Formula & Space group & Case & Functional & Bulk elastic modulus [GPa] \\
\hline
AgO3Se & P21/m & in the unit cell of AgTeO3 & SevenNet-0 (machine-learned potential) & 32 \\
Mg$_3$Pd$_4$In$_2$ & P$\bar{3}$m1, No. 164 & - & PBEsol & 107 \\
MnCo$_2$Al$_3$ & P4/mmm, No. 123 & - & MACE-MPA-0 (machine-learned potential) & 142 \\
CaCdAs & C2/m & on the lattice of CaZnAs & HSE06 & 77 \\